Calculations on NaSrP<sub>3</sub>O<sub>9</sub> (P-1) with DFT (r2SCAN) yield a lattice vibrational free energy at 50 K of 92 meV atom⁻¹, a lattice vibrational free energy at 100 K of 90 meV atom⁻¹, a lattice vibrational free energy at 200 K of 82 meV atom⁻¹, a lattice vibrational free energy at 298 K of 67 meV atom⁻¹, a lattice vibrational free energy at 600 K of -11 meV atom⁻¹ and a lattice vibrational free energy at 1000 K of -165 meV atom⁻¹.

Calculations on electron carriers in Ag<sub>2</sub>HgSiSe<sub>2</sub>S<sub>2</sub> (Fmm2) with HSE06 with spin–orbit coupling yield a S (600 K, doping 1e+18 cm⁻³) of -361 uV/K, a S (600 K, doping 1e+19 cm⁻³) of -176 uV/K and a S (600 K, doping 1e+20 cm⁻³) of -62 uV/K.

With DFT (r2SCAN), we obtain for YbGa (Pm-3m) (remark: without LO-TO splitting) an ω<sub>max</sub>(Γ) of 135 cm^-1.

Calculations on Li<sub>2</sub>Ca<sub>2</sub>Si<sub>5</sub>O<sub>13</sub> (P-1) with DFT (r2SCAN) (remark: without LO-TO splitting) yield an ω<sub>max</sub>(Γ) of 1196 cm^-1.

With r2SCAN+U, we obtain for Ni3PdO6 (R3) (at 600 K) a lattice thermal conductivity κ<sub>L</sub> of an individual 100 nm crystallite along the a axis of 6.3 W/(m K), a lattice thermal conductivity κ<sub>L</sub> of an individual 100 nm crystallite along the b axis of 6.3 W/(m K) and an intragrain lattice thermal conductivity along c for a grain size of 100 nm of 5.5 W/(m K).

With HSE06 with spin–orbit coupling, we obtain for ottemannite Sn<sub>2</sub>S<sub>3</sub> a S (undoped, 600 K) of -233 uV/K and a S (undoped, 900 K) of -166 uV/K.

With DFT (r2SCAN), we obtain for In<sub>2</sub>AlN<sub>3</sub> (Cmc2<sub>1</sub>) a powder SHG coefficient of 2.79 pm/V, a max. d<sub>SHG</sub> (all polarizations parallel) of 5.37 pm/V and a Miller's delta of 0.021 pm/V.

With HSE06 with spin–orbit coupling, we obtain for electron carriers in SrCl<sub>2</sub>·6H<sub>2</sub>O (P321) a peak τ-scaled power factor σS²/τ at 300 K of 2.8 ×10¹⁰ W/(m K² s), a peak τ-scaled power factor σS²/τ at 600 K of 7.8 ×10¹⁰ W/(m K² s) and a peak τ-scaled power factor σS²/τ at 900 K of 14 ×10¹⁰ W/(m K² s).